a free-standing (010) film of 2 cation layers cut from non-polar orthorhombic (Pbcn) ZrO2, indexed on a 5.0 × 5.6 × 5.2 Å cell, bare by r²SCAN+rVV10 (remark: not checked against measurements; the Pbcn crystal isn't quite a minimum; the film left that phase as it relaxed, and what it became depends on the search) -> effective coordination number in cation layer 1 from the surface, averaged over both faces 4.5
free-standing HfO2 slab (parent phase: tetragonal P42/nmc, orientation: (100), cation layers: 12), indices based on a 3.6 × 3.6 × 5.2 Å unit cell, bare surfaces by r²SCAN+rVV10 (remark: not checked against measurements; it may have no barrier to the lower form; only metastable) -> effective coordination number CN_eff for cation plane 1, starting from the termination with the higher vacuum level 5.7, effective coordination number CN_eff for cation plane 2, starting from the termination with the higher vacuum level 6.3, effective coordination number CN_eff for cation plane 3, starting from the termination with the higher vacuum level 7.1, effective coordination number CN_eff for cation plane 4, starting from the termination with the higher vacuum level 6.7, effective coordination number CN_eff for cation plane 5, starting from the termination with the higher vacuum level 6.9, effective coordination number CN_eff for cation plane 6, starting from the termination with the higher vacuum level 6.7
slab model of the monoclinic Hf0.5Zr0.5O2 (100) surface (P21/c, free-standing, 6 cation layers), ordering: alternating Hf/Zr planes, added O (as peroxide): 2 per face per cell, cell area: 27 Å² by r²SCAN+rVV10 (remark: not checked against measurements) -> effective coordination number in cation layer 1 from the surface, averaged over both faces 6.4, effective coordination number in cation layer 2 from the surface, averaged over both faces 6.6, effective coordination number in cation layer 3 from the surface, averaged over both faces 6.7